First-principles data

r2SCAN+rVV10 run on a-Ta₂O₅, one Ne atom (remark: not checked against measurements; a learned potential made the glass) finished: E_sol (most stable site, vs. free gas, < 0 if bound, median of 5 cells) = -0.13 eV, median of the minimum-energy-site solution energies of 5 cells (ZPVE included, free gas as reference, negative means bound) = -0.11 eV
rev-vdW-DF2 on r2SCAN+rVV10 geometries run on a-As₂Se₃, one CO molecule (remark: not checked against measurements; a learned potential made the glass) finished: E_sol (most stable site, vs. free gas, < 0 if bound, median of 5 cells) = -0.13 eV
PBE0-D3(BJ) on r2SCAN+rVV10 geometries run on amorphous Sc2O3, one He atom (remark: not checked against measurements; a learned potential made the glass) finished: E_sol (most stable site, vs. free gas, < 0 if bound, median of 5 cells) = 0.48 eV
r2SCAN+rVV10 run on amorphous La2Si2O7, one Ar atom (remark: not checked against measurements; a learned potential made the glass) finished: E_sol (most stable site, vs. free gas, < 0 if bound, median of 5 cells) = 0.37 eV, median of the minimum-energy-site solution energies of 5 cells (ZPVE included, free gas as reference, negative means bound) = 0.40 eV
r2SCAN on r2SCAN+rVV10 geometries run on amorphous SiO2 with one OH group to six Si (modelled as Si36O75H6), one Cl2 molecule (remark: not checked against measurements; the glass is a bond-switching model) finished: E_sol (most stable site, vs. free gas, < 0 if bound, median of 5 cells) = -0.15 eV
rev-vdW-DF2 on r2SCAN+rVV10 geometries run on a-Zr₂Al₂O₇, one Ne atom (remark: not checked against measurements; a learned potential made the glass) finished: E_sol (most stable site, vs. free gas, < 0 if bound, median of 5 cells) = 0.45 eV
r2SCAN on r2SCAN+rVV10 geometries run on a-ZrO₂, one triplet O2 molecule (remark: not checked against measurements; a learned potential made the glass; the search can miss sites where the gas takes an electron or reacts; in some cells the gas is partly an ion, which semilocal DFT favours, or some of the gas's spin passes to the glass) finished: E_sol (most stable site, vs. free gas, < 0 if bound, median of 5 cells) = 1.13 eV
rev-vdW-DF2 on r2SCAN+rVV10 geometries run on amorphous ZrSiO4, one H2O molecule (remark: not checked against measurements; a learned potential made the glass; for the intact gas, which may also react with the glass) finished: E_sol (most stable site, vs. free gas, < 0 if bound, median of 5 cells) = -1.06 eV